Simulation summary

[r2SCAN] CaN2Ti (Pmmn): ω_LO,max = 875 1/cm
[r2SCAN and r2SCAN+rVV10] CsHoS2 (P63/mmc): ω_LO,max = 295 1/cm
[r2SCAN] Li2CaGeO4 (lithium calcium germanate) (I-42m): ω_LO,max = 819 1/cm
[r2SCAN and r2SCAN+rVV10] AsBa3N (C2/m) (remark: has imaginary modes): ω_LO,max = 466 1/cm
[r2SCAN] Li2PbO3 (C2/c): ω_LO,max = 592 1/cm
[r2SCAN and r2SCAN+rVV10] W3Te4Se2 (P-6m2): ω_LO,max = 293 1/cm
[r2SCAN] Sc2WO6 (P42/mnm): ω_LO,max = 798 1/cm
[r2SCAN] GaNbPt (F-43m): ω_LO,max = 240 1/cm
[r2SCAN] B2C2Mg (Cmce): ω_LO,max = 1302 1/cm
[r2SCAN and r2SCAN+rVV10] AgAlGeSe4 (I-4): ω_LO,max = 374 1/cm
[r2SCAN and r2SCAN+rVV10] Cs3AuO (caesium auride oxide) (P63/mmc): ω_LO,max = 314 1/cm
[r2SCAN+U and HSE06] Co3(BO3)2 (Pnnm): ω_LO,max = 1396 1/cm
[r2SCAN] BiF7Ge (P21): ω_LO,max = 675 1/cm
[r2SCAN and r2SCAN+rVV10] Bi2SSe2 (R-3m): ω_LO,max = 249 1/cm
[r2SCAN and r2SCAN+rVV10] ordered ZnTe0.5Se0.5 (I-42d): ω_LO,max = 235 1/cm
[r2SCAN and r2SCAN+rVV10] In3AlSb4 (P-43m): ω_LO,max = 300 1/cm
[r2SCAN] BaGa2O4 (Cmc21): ω_LO,max = 834 1/cm
[r2SCAN+U and HSE06] Ni3B7O13I (F-43c): ω_LO,max = 1245 1/cm
[r2SCAN] langasite-type strontium tantalum gallium silicate: ω_LO,max = 1034 1/cm
[r2SCAN and r2SCAN+rVV10] AgGaSeTe (I212121): ω_LO,max = 248 1/cm
[r2SCAN] HfO7Si2Sn (C2): ω_LO,max = 1078 1/cm
[r2SCAN+U and HSE06] Ga2MnMoO6 (C2/c): ω_LO,max = 800 1/cm
[r2SCAN+rVV10 and HSE06] C16H12CoN8 (P-1): ω_LO,max = 3516 1/cm
[r2SCAN and HSE06] 6H-perovskite Ba3CaO9Ru2 (remark: has imaginary modes): ω_LO,max = 779 1/cm